At the transition-state theory on rev-vdW-DF2//r2SCAN+rVV10 level, the etch step (*Si)Si(OH)3 + H2O(g) + NH3(g) → *SiH + NH3(g) + Si(OH)4(g) (H2O breaking the last Si-Si back bond, with NH3 as the proton's relay; once the site has reacted with 2 H2O) on Si(111), with one H on each top Si atom (1.15 nm² cell) (remark: r2SCAN+rVV10 missed its lab check on barriers; a higher saddle may lie on the way) shows a log₁₀ of the surface reaction rate constant k (s⁻¹) from the adsorbed state at 25 °C of -4.7, a log₁₀ of the surface reaction rate constant k (s⁻¹) from the adsorbed state at 250 °C of 1.9 and a log₁₀ of the surface reaction rate constant k (s⁻¹) from the adsorbed state at 600 °C of 5.3.

According to transition-state theory on rev-vdW-DF2//r2SCAN+rVV10, the reaction Cl* + H* → HCl(g) (recombinative desorption) at the two atoms of one dimer (Ge-Cl and Ge-H) on Si(001)-(2×1):Cl surface, apart from the reacting sites (in-plane supercell area 2.36 nm²) (remark: r2SCAN+rVV10 missed its lab check on barriers; the products lie above the transition state) has a decadic logarithm of the kinetic constant for passing over the barrier, k in s⁻¹, at 400 °C of 2.5, a decadic logarithm of the kinetic constant for passing over the barrier, k in s⁻¹, at 600 °C of 4.9, a decadic logarithm of the kinetic constant for passing over the barrier, k in s⁻¹, at 800 °C of 6.5 and a decadic logarithm of the kinetic constant for passing over the barrier, k in s⁻¹, at 1000 °C of 7.5.

According to transition-state theory on rev-vdW-DF2//r2SCAN+rVV10, the reaction BCl3 → BCl2* + Cl* (dissociative adsorption) on bare siloxane-terminated α-quartz SiO2(0001) (A_cell = 1.44 nm²) (remark: r2SCAN+rVV10 missed its lab check on barriers; may be largely strain) has a log10 k for the surface reaction of the adsorbed reactant (k in s⁻¹, 300 °C) of -18.4 and a log10 k for the surface reaction of the adsorbed reactant (k in s⁻¹, 400 °C) of -14.0.